The reaction Si2H6(g) → SiH3* + SiH3* (dissociative adsorption) at the two atoms of one dimer (bare Si and bare Si) on otherwise hydrogen-covered Si₀.₂₅Ge₀.₇₅(001)-(2×1) surface, epitaxially strained to the Si lattice parameter (−3.0%) (slab model with a 2.36 nm² lateral cell) was studied in r2SCAN+rVV10 (remark: this method missed its lab check on barriers; one random arrangement of the alloy), where its activation barrier (from the adsorbed state) equals 0.43 eV, its transition-state energy (relative to the separated reactants) equals -0.04 eV, its reverse barrier equals 2.58 eV and its overall barrier (largest rise from any state to a later one) equals 0.43 eV.

Within r2SCAN+rVV10, the reaction SbH3(g) → SbH2* + H* (dissociative adsorption) at the two atoms of one dimer (bare Si and bare Si) on otherwise H-terminated Si(001)-(2×1) (slab model with a 2.36 nm² lateral cell) (remark: this method missed its lab check on barriers) is found to have an activation barrier (from the adsorbed state) of 0.41 eV, a transition-state energy (relative to the separated reactants) of -0.35 eV and a reverse barrier of 2.43 eV.

The reaction Si2H6(g) + H* → SiH3* + SiH4(g) (exchange with a surface group; the two bonds swap partners) at a surface Ge atom next to Ge on H-covered Si(001)-2×1 (2.36 nm² cell) was studied in rev-vdW-DF2//r2SCAN+rVV10 (remark: not checked against measurements), where its activation barrier (from the adsorbed state) equals 2.05 eV, its transition-state energy (relative to the separated reactants) equals 1.72 eV, its reverse barrier (from the adsorbed products) equals 2.37 eV and its overall barrier (largest rise from any state to a later one, desorption included) equals 2.05 eV.

The reaction H2O(g) → OH* + H* (dissociative adsorption; OH goes to the Al adatom and H to the N rest atom) at an adatom and the nearest rest atom (bare Al and bare N) on clean (2×2)-reconstructed AlN(0001̄) with aluminum adatoms (slab model with a 1.00 nm² lateral cell) was studied in r2SCAN+rVV10 (remark: this method missed its lab check on barriers), where its activation barrier (from the adsorbed state) equals 0.05 eV, its transition-state energy (relative to the separated reactants) equals -1.46 eV, its reverse barrier equals 2.33 eV and its overall barrier (largest rise from any state to a later one) equals 0.05 eV.